uncovered (111) face of palladium, surface Pd atom (bonded to 9 Pd, and to W of the adsorbate; 0.1 Å below the adsorbate-free surface's top heavy atom; one of 2 alike) beside the adsorbed product of the step WCl5 → WCl4* + Cl*, coverage 0.95 × 10¹⁴ cm⁻² by r²SCAN+rVV10 (remark: the product may have lower forms) → min. Pd-Pd bond distance 2.67 Å, longest Pd–Pd bond length 2.89 Å, d(Pd–W_ads) 2.48 Å